When tetragonal LaRu3Ta2 in P4/mmm is calculated with r²SCAN, the interband ε2 (3 eV) is 26 and the interband ε2 (5 eV) is 14. We ran r²SCAN on cubic InNi2Ti in Fm-3m and found that its interband ε2 (3 eV) is 25 and its interband ε2 (5 eV) is 6.5. We ran r²SCAN on orthorhombic Al5Rh6Zn in Cmmm and found that its interband ε2 (3 eV) is 13 and its interband ε2 (5 eV) is 4.6. When orthorhombic MnRuY in Imma is calculated with r²SCAN, the interband ε2 (3 eV) is 17 and the interband ε2 (5 eV) is 7.1. We ran r²SCAN on orthorhombic B7ReY3 in Cmcm and found that its interband ε2 (3 eV) is 12 and its interband ε2 (5 eV) is 9.2. We ran r²SCAN on tetragonal CaGe3Zn4 in P4/mmm and found that its interband ε2 (3 eV) is 27 and its interband ε2 (5 eV) is 6.4. We ran r²SCAN on tetragonal HfPd7 in I4/mmm and found that its interband ε2 (0.5 eV) is 51, its interband ε2 (0.75 eV) is 31, its interband ε2 (1 eV) is 40, its interband ε2 (1.25 eV) is 34, its interband ε2 (1.5 eV) is 32 and its interband ε2 (2 eV) is 28. When cubic AgLa4Ru in F-43m is calculated with r²SCAN, the interband ε2 (0.5 eV) is 124, the interband ε2 (0.75 eV) is 69, the interband ε2 (1 eV) is 53, the interband ε2 (1.25 eV) is 39, the interband ε2 (1.5 eV) is 32 and the interband ε2 (2 eV) is 20. We ran r²SCAN on Hf4SnS8 in R-3m and found that its interband ε2 (3 eV) is 11 and its interband ε2 (5 eV) is 5.8. We ran r²SCAN on tetragonal AuCCa2Ir in P4/mmm and found that its interband ε2 (0.5 eV) is 7.9, its interband ε2 (0.75 eV) is 7.6, its interband ε2 (1 eV) is 16, its interband ε2 (1.25 eV) is 19, its interband ε2 (1.5 eV) is 17 and its interband ε2 (2 eV) is 9.1. We ran r²SCAN on monoclinic Bi2Pd8Sb in C2/m and found that its interband ε2 (3 eV) is 11 and its interband ε2 (5 eV) is 6.6. We ran r²SCAN on cubic Ba2PdPtZn6 in Fm-3m and found that its interband ε2 (3 eV) is 13 and its interband ε2 (5 eV) is 5.9. When tetragonal Ga2Ni2Sr in P4/nmm is calculated with r²SCAN, the interband ε2 (0.5 eV) is 91, the interband ε2 (0.75 eV) is 52, the interband ε2 (1 eV) is 32, the interband ε2 (1.25 eV) is 25, the interband ε2 (1.5 eV) is 20 and the interband ε2 (2 eV) is 13. We ran r²SCAN on monoclinic Au6MgSc2 in C2/m and found that its interband ε2 (3 eV) is 12 and its interband ε2 (5 eV) is 9.8. We ran r²SCAN on CsCl-type rhodium aluminide and found that its interband ε2 (0.5 eV) is 12, its interband ε2 (0.75 eV) is 21, its interband ε2 (1 eV) is 21, its interband ε2 (1.25 eV) is 19, its interband ε2 (1.5 eV) is 17 and its interband ε2 (2 eV) is 14. We ran r²SCAN on Ta8NbMo2 in C2/m and found that its interband ε2 (0.5 eV) is 109, its interband ε2 (0.75 eV) is 59, its interband ε2 (1 eV) is 27, its interband ε2 (1.25 eV) is 18, its interband ε2 (1.5 eV) is 15 and its interband ε2 (2 eV) is 17.